Calculated properties

| formula | symmetry | system | theory | net spin magnetisation per cell [μB] | largest atomic spin magnetic moment [μB] |
|---|---|---|---|---|---|
| K2GeF6 | P-3 | neutral F interstitial, 27-atom cell | GGA-PBEsol | 1 | 0.475 |
| cadmium manganese selenide (CdMnSe2) | Cm, #8 | neutral Mn-on-Cd antisite (Mn_Cd), simulation box of 32 atoms | GGA-PBEsol | 5 | 4.047 |